First-principles data

According to DFT-PBEsol, the (010) surface of Al5P2As2Sb in Cm (8.0 Å film) has a calculated band gap of 1.0 eV. At the DFT-PBEsol level, tetragonal CeGeTi in No. 139 shows a calculated band gap of 0.0 eV. Experimentally, CeGeTi (tetragonal, P4/nmm) has a band gap of 0 eV (a metal, no gap). At the DD-r2SCANH level, tetragonal AlFH5Lu in No. 107 shows a calculated band gap of 5.2 eV. At the DFT-HSE06 level, Sr5N2S2 in C2/m shows a calculated band gap of 1.7 eV.